Calculated properties

Crystal, Case, Method, Remark, Result
reaction Mo((CH3)3CN)2(N(CH3)2)2* + H* → Mo((CH3)3CN)2(N(CH3)2)* + HN(CH3)2* on Mo(110), -, r2SCAN+rVV10//rev-vdW-DF2, this method puts whole depositions too far uphill, reaction energy (each species adsorbed separately) -0.33 eV
CH2NH(ads) → CH2N(ads) + H(ads) on Si-terminated NiSi2(111), -, r2SCAN+rVV10//rev-vdW-DF2, not checked against measurements, reaction energy (each species adsorbed separately) 0.22 eV
surface reaction OCCHCO_ads → CHCO_ads + CO_ads over Ru(10-11), -, RPBE//rev-vdW-DF2, not checked against measurements, reaction energy (each species adsorbed separately) -0.44 eV
dissociation of adsorbed SiCl2F2 into adsorbed SiClF2 and adsorbed Cl on the Ru/Si-terminated (110) surface of CsCl-type RuSi, -, optB88-vdW//rev-vdW-DF2, not checked against measurements, reaction energy (each species adsorbed separately) -0.85 eV
hydrogen-passivated Si(100)-2×1 surface with one hydrogen atom on each dimer atom, "etch step (*O)(*Si)(*SiH)SiH + H(g) → (*O)(*SiH)SiH2 + *Si• (H• breaking the Si-Si back bond; O inserted in one of its back bonds), 1.18 nm² supercell", RPBE//r2SCAN+rVV10, not checked against measurements, reaction energy (from the separated reactants to the product) -1.40 eV
"amorphous MoO3, OH coverage 4.1 nm⁻² (native MoOx model)", "reaction MoO2Br2 → MoO2Br* + Br*, 1.46 nm² surface unit cell", rev-vdW-DF2//r2SCAN+rVV10, not checked against measurements; one patch of a glass that a learned potential made, reaction energy (from the separated reactants to the adsorbed products) -0.53 eV
*N(CH3)2 + *O → *CH3NCH2 + *OH on Cu(111), -, RPBE//rev-vdW-DF2, not checked against measurements, reaction energy (each species adsorbed separately) -0.54 eV
SiCl2I2* dissociation to SiClI2* + Cl* on Si-terminated PtSi(011) (cell axes ordered b < a < c), -, rev-vdW-DF2, not checked against measurements; a pose with a barely broken bond is lower; a bond is so stretched that an adsorbate may be little more than its pieces, reaction energy (each species adsorbed separately) -1.88 eV
W(110) with 0.9 Cl per nm² on its terrace, "etch step *WCl3 + *Cl → WCl4(g) (the W is an adatom, and takes Cl from the terrace), 1.13 nm² cell", r2SCAN+rVV10, not checked against measurements; a structure isn't fully relaxed, reaction energy (to the adsorbed product in its lowest form found) 0.59 eV
CHCHCHCHCH(ads) → CHCHCHCH(ads) + CH(ads) on mixed-terminated (N/Ti) TiN(100), -, r2SCAN+rVV10//rev-vdW-DF2, not checked against measurements, reaction energy (each species adsorbed separately) 1.12 eV
elementary step CH2CHCO* + * → CHCHCO* + H* on Co(0001), -, r2SCAN+rVV10//rev-vdW-DF2, not checked against measurements, reaction energy (each species adsorbed separately) -0.03 eV
amorphous HfO2 surface bearing 6.7 OH groups per nm², "reaction O-H* + Ru(tmm)(CO)3 → O-Ru(CO)3(tmm·H)* (Ru(tmm)(CO)3 = tricarbonyl(trimethylenemethane)ruthenium) at a full inhibitor layer of butylphosphonic acid (bound by BuPO3H2 + OH* → PC4H10O3* + H2O; 3.3 per nm²), less one molecule per cell,, 1.19 nm² surface unit cell", optB88-vdW//r2SCAN+rVV10, "not checked against measurements; a product has no bond to the surface, and might desorb; one patch of a glass that a learned potential made", reaction energy (from the separated reactants to the adsorbed products) -0.76 eV
the reaction CH3I* → CH3* + I* on Al-terminated Al3Ti(110), -, RPBE//rev-vdW-DF2, not checked against measurements, reaction energy (each species adsorbed separately) -1.23 eV
amorphous SiO2 with 4.1 OH per nm², "reaction O-[C5H15N2Si]* + HfCl4 → O-HfCl3* + [C5H15N2Si]Cl at a full inhibitor layer of tris(dimethylamino)(methyl)silane (bound by SiMe(NMe2)3 + H* → SiC5H15N2* + C2H7N; 1.4 per nm²), 1.45 nm² cell", HSE06-D3(BJ)//r2SCAN+rVV10, not checked against measurements; one patch of a glass that a learned potential made; other bonds change too; the slab has a lower form, reaction energy (from the separated reactants to the adsorbed products) -1.08 eV; reaction energy (from the separated reactants to the separated products) -0.25 eV
β-Si3N4(0001) with 6.0 NH2 and 6.0 NH per nm², "etch step (*N)2SiF2 + F2(g) → (*N)SiF3 + *NF (F2 breaking the Si-N back bond; once the site has reacted with 1 HF; the site also has a dative bond to *NH2), 1.50 nm² cell", RPBE//r2SCAN+rVV10, not checked against measurements, reaction energy (from the separated reactants to the product) -2.36 eV
the reaction Rh(Me-amd)(CO)2* → Rh(CO)2* + Me-amd* on Rh(111), "Me-amd: N,N'-dimethylacetamidinate", rev-vdW-DF2, this method puts whole depositions too far uphill, reaction energy (each species adsorbed separately) -0.10 eV
reaction IrF2* + H* → IrF* + HF* on Ir(211) precovered with 3.7 N per nm², 1.09 nm² surface supercell, r2SCAN+rVV10//rev-vdW-DF2, this method puts whole depositions too far uphill; an adsorbed state may be short-lived, reaction energy (each species adsorbed separately) -0.10 eV
the reaction Mo(NH2)I4* → Mo(HI)(NH)I3* on Mo/N-terminated β-Mo2N(001), -, rev-vdW-DF2, this method puts whole depositions too far uphill; the program warned about an electronic state, reaction energy (each species adsorbed separately) 1.70 eV
Si(001) 2×1 surface without co-adsorbates, "reaction H* + H* → H2(g) (recombinative desorption) at the two atoms of one dimer (Si-H and Ge-H), surface cell area 2.36 nm²", HSE06-D3(BJ)//r2SCAN+rVV10, not checked against measurements; other bonds change too; the surface rearranged as it relaxed, "reaction energy (to the separated products) 1.62 eV; reaction energy (to the adsorbed products, before desorption) 1.51 eV; desorption energy of the gaseous product 0.11 eV"
the reaction Ru(acac)2(CO)2* → Ru(acac)(CO)2* + acac* on Al-terminated RuAl(100), acac: acetylacetonate, optB88-vdW//rev-vdW-DF2, this method puts whole depositions too far uphill, reaction energy (each species adsorbed separately) -2.09 eV
AlClF(ads) → AlCl(ads) + F(ads) on Al-terminated Al3Ta(110), -, rev-vdW-DF2, this method puts whole depositions too far uphill, reaction energy (each species adsorbed separately) 0.66 eV
the reaction SiH3* → SiH2* + H* on Si-terminated tetragonal WSi2(112), -, optB88-vdW//rev-vdW-DF2, not checked against measurements, reaction energy (each species adsorbed separately) -0.34 eV
CH3CH(CH2)CH3(ads) → CH3CH(CH)CH3(ads) + H(ads) on CoAl(110) with mixed Al/Co termination, -, rev-vdW-DF2, not checked against measurements, reaction energy (each species adsorbed separately) -0.47 eV
reaction Mo(cyclo[CCHCHCHCHCH])(C6H6)* → Mo(C6H6)* + cyclo[CCHCHCHCHCH]* on Si-terminated tetragonal MoSi2(112), -, rev-vdW-DF2, this method puts whole depositions too far uphill, reaction energy (each species adsorbed separately) -1.55 eV